Computed values

* ScAg5Zn6 in Immm: DFT (r2SCAN) average Bader charge of Sc 1.48 e, average Bader charge of Ag -0.38 e, average Bader charge of Zn 0.07 e
* scandium orthoaluminate perovskite: GW (G0W0 from r²SCAN) theoretical band-gap energy 7.70 eV
* Fe2Rh9Pd in #123: DFT (r2SCAN) Fe 3d orbital occupancy per atom 6.4, centre of gravity of the occupied Fe 3d states with respect to the Fermi energy -3.62 eV, Rh 4d orbital occupancy per atom 8.2, centre of gravity of the occupied Rh 4d states with respect to the Fermi energy -2.82 eV, Pd 4d orbital occupancy per atom 9.1, centre of gravity of the occupied Pd 4d states with respect to the Fermi energy -3.40 eV
* V6AlAs in #200: DFT (r2SCAN) density of electronic states at εF 1.24 per eV per atom
* MgSb3 in Cmcm: r²SCAN+rVV10 nearest-neighbour Sb–Sb distance 2.85 Å, nearest-neighbour Mg–Sb distance 2.94 Å
* Sr2CoSi2O7 in P-421m: r²SCAN+U C11 155 GPa, C12 82.9 GPa, C13 61.3 GPa, C33 149 GPa, C44 40.5 GPa, C66 51.7 GPa
* BaAuGaGe2 in #119: DFT (r2SCAN) free-carrier plasma frequency 3.88 eV, vF,rms 7.91 ×10⁵ m/s, interconnect figure of merit ρλ 27.6 ×10⁻¹⁶ Ω m², minimum plasma energy ħω_p 3.61 eV, ħω_p (max) 4.00 eV, best-axis ρλ 25.9 ×10⁻¹⁶ Ω m²
* PdCuAg4 in #12: DFT (r2SCAN) theoretical band-gap energy 0.00 eV
* LaNiAgGe2 in I-4m2: DFT (r2SCAN) optical reflectivity R at 450 nm 47 %, optical reflectivity R at 550 nm 46 %, optical reflectivity R at 633 nm 44 %, optical reflectivity R at 650 nm 44 %
* BaPtWO6 in #149: DFT (r2SCAN) average Bader volume of Ba 25.9 Å3, average Bader volume of Pt 13.0 Å3, average Bader volume of W 8.8 Å3, average Bader volume of O 15.0 Å3
* C4H4AgN3O2 in #29: r²SCAN+rVV10 ratio of bulk to shear moduli (K/G) 3.12, longitudinal elastic wave velocity (vl) 3.72 km s⁻¹, speed of sound (transverse waves) 1.76 km s⁻¹, average sound velocity 1.98 km s⁻¹, θD 273 K, minimum lattice contribution to the thermal conductivity 0.86 W/m-K
* Nb4NiAs in #124: DFT (r2SCAN) average Bader volume of Nb 16.4 Å3, average Bader volume of Ni 14.5 Å3, average Bader volume of As 17.8 Å3
* Sr2MgGa3 in #69: DFT (r2SCAN) optical reflectivity R at 450 nm 46 %, optical reflectivity R at 550 nm 53 %, optical reflectivity R at 633 nm 62 %, optical reflectivity R at 650 nm 63 %
* SrCaPd4Ge2 in #187: DFT (r2SCAN) free-carrier plasma frequency 5.63 eV, vF,rms 7.13 ×10⁵ m/s, interconnect figure of merit ρλ 11.9 ×10⁻¹⁶ Ω m², minimum plasma energy ħω_p 2.54 eV, ħω_p (max) 6.65 eV, best-axis ρλ 8.85 ×10⁻¹⁶ Ω m²
* Li2AgYBr6 in #5: r²SCAN+rVV10 Vzz(Ag) -0.96 ×10²¹ V/m², asymmetry parameter η of the Ag EFG tensor 0.95, Vzz(Y) 1.54 ×10²¹ V/m², asymmetry parameter η of the Y EFG tensor 0.38
* ZrSnSe3 in #62: r²SCAN+rVV10 Zr 4d orbital occupancy per atom 2.6, Sn 5s orbital occupancy per atom 1.8, normalized first moment of the occupied Sn 5s projected density of states about the VBM -5.51 eV, Sn 5p orbital occupancy per atom 1.8, Se 4p orbital occupancy per atom 4.5, normalized first moment of the occupied Se 4p projected density of states about the VBM -2.58 eV